Calculated properties

DFT (r2SCAN) gives orthorhombic MgCaRbCsSb2 [Pmm2] (superlattice, 1/1 stacking) an atomic volume of 39.0 Å3/atom.

hybrid DFT (HSE06) predicts that monoclinic NiPt2Zr3 [P2_1/m] has an atomic volume of 18.2 Å3/atom.

PET-OMat-S (machine-learned potential) predicts that orthorhombic Cu2CaBaAsSb [Pmm2] (superlattice, 2/2 stacking) has an atomic volume of 25.1 Å3/atom.

LDA (VWN) predicts that orthorhombic PtCoMg4Ba2 [Amm2] (superlattice, 1/1 stacking) has a density of states within about 0.4 eV of the Fermi energy of 0.782 states/eV per atom and a largest local spin magnetic moment μ_spin of 0.001 μB.

r2SCAN+rVV10 predicts that monoclinic Sn2SeS [Pm] (superlattice, 1/1 stacking) has an electron band mass of 0.19 m₀.

PET-MAD-S 1.6 (machine-learned potential) predicts that orthorhombic MgGeSbAs [I2_12_12_1] (superlattice, 3/3 stacking) has an atomic volume of 27.9 Å3/atom.

DFT (PBEsol) predicts that tetragonal Zn6PtNi [P4/nmm] (superlattice, 2/2 stacking) has a calculated E_gap of 0.00 eV.

DFT (PBEsol) gives orthorhombic RhNiTa2 [Pmm2] (superlattice, 3/3 stacking) an atomic volume of 14.7 Å3/atom.

hybrid DFT (HSE06) gives tetragonal GaNbTa [I4mm] a calculated E_gap of 0.00 eV.

PET-OMat-S (machine-learned potential) gives monoclinic PtPdCoFe3 [P2/m] (superlattice, 2/2 stacking) a formation energy from the elements of -0.09 eV/atom.

HSE06+D3(BJ) predicts that trigonal TaZrSTe3 [P3m1] has a calculated E_gap of 0.00 eV.

DFT (PBEsol) gives tetragonal AlReSi [P4/nmm] (remark: doubtful) a harmonic average of the effective mass of holes over crystal directions of 0.285 m₀.

DFT (PBEsol) gives cubic AuBa2As [Fm-3m] an atomic volume of 30.3 Å3/atom.

rev-vdW-DF2 gives trigonal TaZrSeTe3 [P3m1] a formation energy from the elements of -0.71 eV/atom.

DFT (PBEsol) gives orthorhombic GaAlCu2S4 [P222_1] (superlattice, 2/2 stacking) an atomic volume of 18.2 Å3/atom.

OFR2 predicts that monoclinic GePoTe [P2_1/m] (remark: doubtful: it includes the strain energy of another functional's geometry) has a formation energy from the elements of 0.07 eV/atom.

HSEsol gives tetragonal ZnHf2 [I4/mmm] a density of states within about 0.4 eV of the Fermi energy of 0.510 states/eV per atom.

DFT (r2SCAN) gives hexagonal IrCu3 [P6_3/mmc] a crystallographic density Dx of 12.92 g/cm^3, a ⟨dNN⟩ of 2.579 angstrom, a unit-cell parameter a of 5.198 angstrom, a c-axis length of 4.207 angstrom and a mean nearest-neighbour (NN) distance of copper for a coordination number of 12 of 2.590 angstrom.

DFT (r2SCAN) gives SnS2 [I-42d] an atomic volume of 28.8 Å3/atom.

DFT (PBEsol) predicts that tetragonal CdCoNd2Mg [P4/mmm] has a formation energy from the elements of -0.14 eV/atom.

DFT (r2SCAN) predicts that Zr2HfGeO8 [I-4] (1 + 1 superlattice) has a lowest photon energy hν with α ≥ 10 μm⁻¹ of 5.112 eV, a reflectance at 589 nm of 14.03 %, a n at 589 nm of 2.197, an imaginary part of the refractive index at 589 nm of 0.000, a n at 193 nm of 2.744 and an imaginary part of the refractive index at 193 nm of 0.903.

PET-MAD-S 1.6 (machine-learned potential) gives monoclinic MgAgCaSr [Pm] (superlattice, 1/1 stacking) a Voigt–Reuss–Hill shear modulus of 10.52 GPa, an E_Hill of 27.66 GPa, an ω_max(Γ) of the simulation cell of 210.1 cm⁻¹, a ν_VRH of 0.314, an aggregate compressional wave velocity VP of 3.428 km/s and an aggregate shear-wave velocity VS of 1.784 km/s.

SevenNet-l3i5 (machine-learned potential) gives monoclinic TiZrHf2N2 [P2/m] (superlattice, 2/2 stacking) an atomic volume of 15.2 Å3/atom.

DFT (LDA) predicts that tetragonal GaAlCo4Nb2 [P4/mmm] (superlattice, 1/1 stacking) has a density of states within about 0.4 eV of the Fermi energy of 0.768 states/eV per atom, a spin polarisation in the vicinity of the Fermi level of -2.18 % and a largest local spin magnetic moment μ_spin of 0.809 μB.